Computed values

aqueous [SiO2(C9H6NO)(OH)]²⁻, tetrahedral, singlet, ligand bound by 1 phenolic O; ligand, in any protonation state: 8-hydroxyquinolinate by B3LYP-D4/C-PCM with 12 explicit outer waters -> average Si–O_phenol distance 1.701 Å, mean Si–oxo bond distance 1.597 Å, average silicon–hydroxide bond distance 1.673 Å, nHB donated to outer-shell waters 1, number of hydrogen bonds accepted from outer-sphere water molecules 9